Calculated properties

Mo1 Se1 Te1 (No. 186) was studied in DFT-HSE06, where its theoretical minimum direct energy gap equals 1.821 eV.
Within DFT-r2SCAN, a (100)-oriented Al3 Sn1 surface (No. 139) (8.5 Å thick film) is found to have an electron work function of 4.3 eV.
a (11-20)-oriented ordered In0.75Al0.25P surface (No. 156) (6.1 Å thick film) was studied in PET-OMat-S+D3(BJ) (machine-learned potential), where its surface energy equals 0.8 J m⁻².
HfNb3Ti2C6 (C2/m) was studied in PET-OMat-S (machine-learned potential), where its ΔH_f equals -0.7 eV atom⁻¹.
Within DFT-PBEsol, Ca substituting for Y in YHfC4 (Pmmm) (25% Ca) is found to have an a-axis lattice constant of 2.718 Å, a lattice constant b of 3.631 Å, a lattice parameter c of 6.166 Å, a doped-site bond distance d_avg, averaged over the 14 nearest neighbours of 2.790 Å and a per-atom volume change ΔV/V_0 of 0.538 %.
The (010) surface of Ni3Al2Sb2 (Cm) (5.9 Å film) was studied in PET-OMat-S (machine-learned potential), where its surface energy equals 1.1 J m⁻².
Within PET-OMat-S (machine-learned potential), the (001) surface of FeB (Pnma) (5.9 Å film) is found to have a surface energy of 2.8 J m⁻².
A gold dopant on a mercury site (Au_Hg) in Hg1 Pt3 (No. 221) (on 1 of 8 sublattice sites) was studied in DFT-PBEsol, where its N(E) within ~0.4 eV of E_F equals 0.880 states/eV per atom.
Within DFT-PBEsol, a cadmium dopant on a gallium site (Cd_Ga) in A15 Nb3Ga (Cd doping level: 12.5%) is found to have an a-axis lattice constant of 5.133 Å, a doped-site bond distance d_avg, averaged over the 12 nearest neighbours of 2.935 Å and a per-atom volume change ΔV/V_0 of 0.889 %.
a (100)-oriented Cu1 La1 O1 Sb1 surface (No. 129) (4.1 Å thick film) was studied in PW91, where its N(E) within ~0.2 eV of E_F equals 0.655 states/eV per atom.
An arsenic dopant on a sulfur site (As_S) in Mo1 S2 Se2 Ta1 (No. 187) (on 1 of 8 sublattice sites) was studied in r²SCAN+D3(BJ), where its N(E) within ~0.4 eV of E_F equals 0.364 states/eV per atom.
Within rev-vdW-DF2, a two-dimensional (2D) nanosheet of 1T-hafnium(IV) selenide (No. 164) (2-layer) is found to have a CBM effective mass of 0.31 m₀.
Within r²SCAN+rVV10, a (11-20)-oriented ordered Zn0.5Hg0.5Te surface (No. 160) (11.3 Å thick film) is found to have an ionization potential (IP) of 5.3 eV.
ordered InSe0.5S0.5 (No. 164) was studied in MACE-MPA-0+D3(BJ) (machine-learned potential), where its G_VRH equals 16.51 GPa, its E_VRH equals 42.48 GPa, its elastic tensor component C11 equals 73.65 GPa, its elastic tensor component C12 equals 27.66 GPa, its elastic tensor component C13 equals 12.64 GPa and its elastic tensor component C33 equals 52.83 GPa.
An indium dopant on a germanium site (In_Ge) (site 2 of 2) in ordered Ge1.5Si1.5N4 (No. 5) (on 1 of 6 sublattice sites) was studied in TPSS, where its theoretical widest band gap in the vicinity of the Fermi level equals 2.918 eV and its theoretical HOMO-LUMO energy gap ΔE_HL equals 0.000 eV.
A two-dimensional (2D) nanosheet of As1 O4 P1 (No. 62) (1 ML) was studied in r²SCAN+D3(BJ) (remark: doubtful), where its CBM effective mass equals 1.65 m₀.